Computed values

TiAl3-type Pd3In (space group I4/mmm, #139), at p = 2.5 GPa by AM05 -> cell volume per atom 15.4 A^3/atom
orthorhombic Na2TiO3 (space group Imm2, #44) by PET-MAD-S 1.6 (machine-learned potential) -> lowest optical-branch frequency at the BZ center (negative for an imaginary mode) 186.8 cm-1, mean κ_lat (T = 300 K) 9.561 W/(m·K), average κL at 300 K (isotopically pure) 9.597 W/(m·K)